Calculated properties

MnCo3 in P-6m2; MEAM (force field) (remark: without LO-TO splitting); highest zone-center phonon frequency: 264 cm-1
monoclinic Si2CO6 in C2, no. 5; DFT-LDA (remark: without LO-TO splitting); highest zone-center phonon frequency: 1182 cm-1
tetragonal Tl2CdGeTe4 in I-42m, no. 121, uniaxial strain ∥ [001]: +2%, transverse dimensions constant; GGA-PBE (remark: without LO-TO splitting); highest zone-center phonon frequency: 204 cm-1
Ba2HfZrAs4 in P4mm; MACE-MPA-0 (machine-learned potential) (remark: without LO-TO splitting); highest zone-center phonon frequency: 262 cm-1